Simulation summary

Within r2SCAN, Na2Sn2Ge2O7 [P-3, No. 147] is found to have a Pugh ratio (K/G) of 1.80, a longitudinal sound velocity of 4.43 km/s, a sound velocity v_T (shear mode) of 2.50 km/s, a Debye velocity of 2.78 km/s, a Debye temperature of 336 K and a κ_L,min of 0.86 W/mK.
LaNbPt2Sn2 [Pmn21] was studied in r2SCAN, where its Pugh ratio (K/G) equals 2.35, its longitudinal sound velocity equals 4.17 km/s, its sound velocity v_T (shear mode) equals 2.17 km/s, its Debye velocity equals 2.43 km/s, its Debye temperature equals 253 K and its κ_L,min equals 0.58 W/mK.
Within r2SCAN+rVV10, C12H14FeN4O6 [P-1, No. 2] is found to have a Pugh ratio (K/G) of 2.07, a longitudinal sound velocity of 4.06 km/s, a sound velocity v_T (shear mode) of 2.20 km/s, a Debye velocity of 2.46 km/s, a Debye temperature of 349 K and a κ_L,min of 1.1 W/mK.
Within r2SCAN, Na2TeO4 [Pbcn] is found to have a Pugh ratio (K/G) of 2.08, a longitudinal sound velocity of 5.24 km/s, a sound velocity v_T (shear mode) of 2.83 km/s, a Debye velocity of 3.16 km/s, a Debye temperature of 401 K and a κ_L,min of 1.1 W/mK.
Within r2SCAN, Sr2AgAuP2 [P-6m2, No. 187] (remark: metallic, and in good metals electrons carry most of the heat) is found to have a Pugh ratio (K/G) of 1.63, a longitudinal sound velocity of 4.32 km/s, a sound velocity v_T (shear mode) of 2.51 km/s, a Debye velocity of 2.78 km/s, a Debye temperature of 291 K and a κ_L,min of 0.64 W/mK.
Within r2SCAN+rVV10, La4AsSe3 [Pm-3m, No. 221] (remark: metallic, and in good metals electrons carry most of the heat) is found to have a Pugh ratio (K/G) of 1.87, a longitudinal sound velocity of 4.52 km/s, a sound velocity v_T (shear mode) of 2.52 km/s, a Debye velocity of 2.81 km/s, a Debye temperature of 274 K and a κ_L,min of 0.57 W/mK.
Within r2SCAN+rVV10, La3GeBi [Cmcm, No. 63] (remark: metallic, and in good metals electrons carry most of the heat) is found to have a Pugh ratio (K/G) of 1.66, a longitudinal sound velocity of 3.45 km/s, a sound velocity v_T (shear mode) of 1.99 km/s, a Debye velocity of 2.21 km/s, a Debye temperature of 205 K and a κ_L,min of 0.40 W/mK.
Within r2SCAN, La2Co3RuP4 [P-4m2] (remark: metallic, and in good metals electrons carry most of the heat) is found to have a Pugh ratio (K/G) of 1.69, a longitudinal sound velocity of 6.15 km/s, a sound velocity v_T (shear mode) of 3.53 km/s, a Debye velocity of 3.92 km/s, a Debye temperature of 470 K and a κ_L,min of 1.2 W/mK.